DFT results

formula & space group & system & theory & result \\
\hline
CsKSnCl6 & F-43m & - & DFT (PBE) & average electron effective mass 0.59 m0 \\
ordered Mg$_{0.5}$Zn$_{0.5}$GeO$_{3}$ & R3, rhombohedral & - & PBE0@PBE & computed bandgap 5.64 eV \\
CoNi$_{3}$Pd$_{4}$ & R$\bar{3}$m, rhombohedral & neutral Pd-on-Co antisite defect, 32 atoms per supercell & DFT (PBEsol) & density of states within about 0.4 eV of the Fermi energy 1.367 states/eV per atom; spin polarisation near the Fermi level -63.10 %; total magnetic moment per cell 20.25 Bohr magnetons; highest spin magnetic moment among all atomic sites 2.068 Bohr magnetons \\
ordered Si$_{0.5}$Ge$_{0.25}$Sn$_{0.25}$(11$\bar{2}$0) & P3m1, trigonal & H-terminated 6.2 Å slab & HSEsol & ionisation energy 5.50 eV \\